Calculated properties

| Crystal | Symmetry | System | Theory | Remark | Result | expt. |
|---|---|---|---|---|---|---|
| BaMgAsF | P4/nmm | P dopant on an As site (P_{As}), 1 in 8 | r2SCAN meta-GGA | - | substitution energy E_sub 0.09 eV | - |
| Ga4AlAs5 | Cm | (010) surface, 4.0 Å film | r2SCAN meta-GGA | - | E_vac − E_VBM 5.56 eV | - |
| Ba2Ru7O18 | P-1 | Ge substituting for O (site 3 of 9), 1 in 18 | HSE06 hybrid DFT | doubtful: it includes the strain energy of another functional's geometry | substitution energy E_sub 1.61 eV | - |
| B4N3P | Amm2 | neutral P-on-B antisite (next to 2 N), 64-atom cell, from the pure elements | r2SCAN meta-GGA | - | formation energy E_f 6.43 eV | - |
| In2Al3N5 | C2 | neutral N vacancy defect (Vac_{N}) (next to 2 Al), 30-atom cell, from the pure elements | r2SCAN meta-GGA | - | formation energy E_f 3.83 eV | - |
| Si | Ia-3 | Cd substituting for Si, 1 in 64 | GGA-PBEsol | - | substitution energy E_sub 1.05 eV | - |
| HgZnS2 | R3m | (11-20) surface, 7.9 Å film | Stillinger-Weber (force field) | - | surface energy 0.87 J/m² | - |
| In6Al7 | R-3m | Pb dopant on an In site (Pb_{In}) (16-fold site), 1 in 24 | optB88-vdW | doubtful: it includes the strain energy of another functional's geometry | substitution energy E_sub 0.11 eV | - |
| C14 Mg2Lu | P63/mmc | (10-10) surface, 15.4 Å film | HSE06 hybrid DFT | - | density of states N(E) averaged over approximately E_F ± 0.2 eV 0.709 states/eV per atom | - |
| HfSn4SSe9 | - | As dopant on a Se site (As_{Se}) (site 2 of 9) in a sheet, 1 in 18 | mBEEF | doubtful: it includes the strain energy of another functional's geometry | substitution energy E_sub 2.21 eV | - |
| C49-titanium disilicide | - | Mo dopant on a Ti site (Mo_{Ti}), 10% Mo | r²SCAN+D3(BJ) | - | density of states N(E) averaged over approximately E_F ± 0.4 eV 0.312 states/eV per atom | - |
| 3C-gallium phosphide | - | Bi dopant on a P site (Bi_{P}), 3.7% Bi | SOGGA11 | - | computed widest DOS gap near the Fermi level E_F 0.777 eV; computed energy gap between occupied and unoccupied states 0.777 eV | undoped GaP (F-43m): band gap 2.26 eV (approximate) |
| Sr2Pd | I4/mcm | - | vdW-DF-cx | - | density of states N(E) averaged over approximately E_F ± 0.2 eV 0.503 states/eV per atom | - |
| Heusler MgPd2Sb(110) surface | - | 11.4 Å film | DFT-LDA | - | density of states N(E) averaged over approximately E_F ± 0.2 eV 0.370 states/eV per atom | - |
| InGaBi2 | - | (110) film, about 13 Å thick (on the ordered crystal's own axes), with As for the outermost Bi | GGA-PBEsol | - | avg. NN distance r_NN 2.781 Å; thickness d from the bottommost to the topmost atom 10.44 Å; substituent–host NN distance in the slab 2.493 Å | - |
| cesium tetrabromogallate(001) surface | Pnma | 10.0 Å film | PET-OMAD-S (machine-learned potential) | - | surface energy 0.03 J/m² | - |